{"formula": "polar o-phase (Pca21) Hf0.5Zr0.5O2 (100) film with 6 layers of metal ions and vacuum on both sides", "case": "polarization along c, layer-ordered Hf/Zr, 1×2 surface cell, clean faces, 2 Sc on Hf sites and 1 O vacancy per 51 Å², dopants in the surface cation layer on the side whose vacuum level was lower in the undoped film", "xc": "r2SCAN+rVV10", "remark": "not checked against measurements", "mean effective co-ordination number of scandium": 4.05, "average Sc bond length [angstrom]": 1.985, "mean QTAIM charge of Sc [e]": 2.04, "d_min(Sc–Sc) [angstrom]": 3.69, "shortest Sc–V_O distance [angstrom]": 2.42, "average change in the vectors between bonded atoms far from any dopant [angstrom]": 0.01}